First-principles data

## ordered InP0.4As0.4Sb0.2 in Cm, neutral V(In) defect (site 5 of 5), 30-atom host supercell, chemical potentials taken from the elemental phases
PET-OMat-S+D3(BJ) (machine-learned potential) results
formation energy: 1.30 eV

## Ga2AlPAs2 in I-4m2, neutral Al(Ga) defect, 30-atom host supercell, chemical potentials taken from the elemental phases
DFT (r2SCAN) results
remark: doubtful: it includes the strain energy of another functional's geometry
formation energy: -0.42 eV

## Al4PAs2Sb in P3m1, neutral As vacancy (site 1 of 2), 32-atom cell, from the pure elements
DFT (LDA) results
remark: doubtful: it includes the strain energy of another functional's geometry
formation energy: 3.85 eV

## ordered MoS0.75Se0.75Te0.5 in Pm, neutral V(Mo) defect (site 1 of 4), 24-atom host supercell, chemical potentials taken from the elemental phases
optB86b-vdW results
remark: doubtful: it includes the strain energy of another functional's geometry
formation energy: 5.31 eV